{"compound": "InGaZnO4 (amorphous, quench rate = 270 K/ps)", "system": "O atom (bonded to 3 In and 1 Ga at 2.11 to 2.17 Å), undefected host, quenched structure no. 4", "method": "r2SCAN with semicore states", "remark": "such values missed their lab check; a learned potential made the glass", "quadrupole coupling C_Q of ¹⁷O [MHz]": -1.40}
{"compound": "a-SiO2 with a surface OH coverage of 4.1 per nm²", "system": "reaction [C2H3O2]* + TiCl4 → Cl* + [C2H3O2]TiCl3 at a full inhibitor layer of acetic acid (bound by AcOH + OH* → C2H3O2* + H2O; 3.4 per nm²), cell footprint 1.45 nm²", "method": "optB88-vdW//r2SCAN+rVV10", "remark": "not checked against measurements; an unconfirmed saddle; one patch of a glass that a learned potential made; the slab has a lower form", "transition-state energy (relative to the separated reactants) [eV]": 0.49, "activation barrier (from the adsorbed state) [eV]": 1.37}
{"compound": "hydroxylated (-111) surface of monoclinic HfO2 with 2.3 terminal and 2.3 bridging OH groups per nm²", "system": "F atom (bonded to Cl, and to Hf of the surface) of intact adsorbed ClF3, adsorbed at a surface density of 0.76 × 10¹⁴ per cm²", "method": "r2SCAN on r2SCAN+rVV10 geometries", "remark": "partly dissociated, with a bond stretched by over 18%; at best metastable, as a reacted form is lower", "Bader charge of F (ground state) [e]": -0.47}
{"compound": "BF3_ads on ruthenium (0001)", "method": "detailed balance with unit sticking on optB88-vdW//rev-vdW-DF2", "remark": "the same calculation in rev-vdW-DF2 missed its lab check on binding energies", "log10 of the desorption rate constant in s⁻¹ (200 °C)": 12.1, "log10 of the desorption rate constant in s⁻¹ (300 °C)": 12.4, "log10 of the desorption rate constant in s⁻¹ (400 °C)": 12.6}
{"compound": "Si(110), with one H on each top Si atom", "system": "band of the bend of SiH bonded to three Si (8 modes per cell) at the reacting site after the step Si-H* + MoO2Cl2 → Si-MoO2Cl* + HCl, 1.3 nm² cell", "method": "r2SCAN+rVV10", "remark": "the product may have lower forms", "harmonic wavenumber (intensity-weighted mean) [cm-1]": 628, "harmonic wavenumber with D in place of H [cm-1]": 470}